Calculated properties

With r2SCAN+rVV10, we obtain for a-SiCNH (atomic ratio Si:C:N:H = 14:62:16:8, density 2.370 g/cm³) (remark: a learned potential made the glass; this method failed its lab check; its conductivities tend to be low) a κAF(600 K) of 1.65 W/(m·K).
With r2SCAN+rVV10, we obtain for amorphous tin indium oxide (Sn0.54In0.46O1.77) (remark: a learned potential made the glass; this method failed its lab check; its conductivities tend to be low) a κAF(600 K) of 0.914 W/(m·K).